Crystal, Symmetry, System, Theory, Result
Ti2TaNbSi8, Cm, "neutral Si vacancy (site 4 of 6), 24-atom cell", vdW-DF2, density of states N(E) averaged over approximately E_F ± 0.4 eV 0.292 states/eV per atom
Pt2Si (diplatinum silicide), No. 69, "Fe at the Pt position (FePt), under +1.2% of biaxial strain in the (110) plane, 1 in 16", SevenNet-0 (machine-learned potential), energy of substitution 0.72 eV